Mn₃WV₈ [P-4m2] by AM05 => DOS within ~0.4 eV of E_F 1.031 states/eV per atom, spin polarisation of the electronic states near the Fermi level 20.41 %, highest spin magnetic moment among all atomic sites 2.429 μ_B
BaMn₂As₂O [P4/mmm] by AM05+U+SOC => DOS within ~0.4 eV of E_F 0.395 states/eV per atom, highest spin magnetic moment among all atomic sites 4.101 μ_B, largest orbital moment magnitude on any atom 0.001 μ_B
W8SiGe3 [P422] by TM => DOS within ~0.4 eV of E_F 0.635 states/eV per atom
Sn2SiGe2 [Imm2] by r2SCAN => DOS within ~0.4 eV of E_F 0.069 states/eV per atom, maximum zone-centre phonon frequency ω_max of the modelled cell 361.9 cm-1, mixing energy relative to Sn₂Si₃ and Sn₂Ge₃ in the Imm2 structure 1.447 meV atom⁻¹
CrNiSe₂ [P-31m], on the lattice of TiCrSe2 by PBEsol => DOS within ~0.4 eV of E_F 0.669 states/eV per atom, spin polarisation of the electronic states near the Fermi level 20.92 %, highest spin magnetic moment among all atomic sites 3.207 μ_B
TiTaCN [P31m] by SOGGA => DOS within ~0.4 eV of E_F 0.427 states/eV per atom
AuZn [Pmma], on the lattice of AuAg by PBEsol => DOS within ~0.4 eV of E_F 0.318 states/eV per atom, maximum zone-centre phonon frequency ω_max of the modelled cell 135.6 cm-1
CoPt₃Si₈ [Cmmm] by optB86b-vdW => DOS within ~0.4 eV of E_F 0.201 states/eV per atom
Ti₄N [Pm-3m] by r2SCAN => DOS within ~0.4 eV of E_F 0.944 states/eV per atom
Ta2Nb2Mn [Fmmm] by LDA => DOS within ~0.4 eV of E_F 0.912 states/eV per atom
Pt6CdAg3 [Pm] by HSE06 => DOS within ~0.4 eV of E_F 0.448 states/eV per atom, mixing energy relative to Pt₃Ag₂ and Pt₃Cd₂ in the R-3m structure -16.63 meV atom⁻¹
MgCdSc₈Zr₂ [I4/mmm], -0.8% biaxial strain in the (110) plane by HSE06 => DOS within ~0.4 eV of E_F 1.026 states/eV per atom, total energy per atom referenced to zero strain 1.289 meV atom⁻¹, mean in-plane stress σ_∥ (positive = tensile) -1.113 GPa
Hf₂ZrMoSe₈ [C2/m] by vdW-DF-C09 (remark: not the ground state) => DOS within ~0.4 eV of E_F 0.428 states/eV per atom, spin polarisation of the electronic states near the Fermi level 24.52 %, highest spin magnetic moment among all atomic sites 1.132 μ_B
VCr3W2 [Amm2] by WC => DOS within ~0.4 eV of E_F 0.579 states/eV per atom
ScTi [Pmma] by PBEsol => DOS within ~0.4 eV of E_F 1.427 states/eV per atom, Voigt–Reuss–Hill shear modulus 38.35 GPa, E_Hill 98.92 GPa, maximum zone-centre phonon frequency ω_max of the modelled cell 259.5 cm-1, alloy formation energy referenced to the P63/mmc phases of titanium and scandium 79.42 meV atom⁻¹, polycrystalline Poisson's ratio ν (Hill average) 0.290
Co₂InGe₂ [C2/m] by LDA => DOS within ~0.4 eV of E_F 0.467 states/eV per atom
Ta5Co [P2/m] by r2SCAN+rVV10 => DOS within ~0.4 eV of E_F 0.717 states/eV per atom, spin polarisation of the electronic states near the Fermi level -2.01 %, highest spin magnetic moment among all atomic sites 1.410 μ_B
HfMoSi4C6 [Pmm2] by HSE12s => DOS within ~0.4 eV of E_F 0.131 states/eV per atom
MnPt2Ni2 [C2/m] by HSE06 => DOS within ~0.4 eV of E_F 0.430 states/eV per atom, spin polarisation of the electronic states near the Fermi level -24.41 %, highest spin magnetic moment among all atomic sites 4.173 μ_B
La6Sn3O2 [I4/mmm] by HSE06 => DOS within ~0.4 eV of E_F 0.413 states/eV per atom
BaWO₃ [Pm-3m] by r2SCAN+rVV10 => DOS within ~0.4 eV of E_F 0.341 states/eV per atom
Co2SnPb3 [Fmm2] by LDA => DOS within ~0.4 eV of E_F 0.755 states/eV per atom, Voigt–Reuss–Hill shear modulus 44.81 GPa, E_Hill 117.2 GPa, maximum zone-centre phonon frequency ω_max of the modelled cell 182.9 cm-1, polycrystalline Poisson's ratio ν (Hill average) 0.307, longitudinal wave speed c_L in a polycrystal 3.569 km s⁻¹
Sc2Pd2Zn [C2/m] by HISS => DOS within ~0.4 eV of E_F 0.472 states/eV per atom
ScInZr₄N₆ [C2/m] by r2SCAN+SOC => DOS within ~0.4 eV of E_F 0.225 states/eV per atom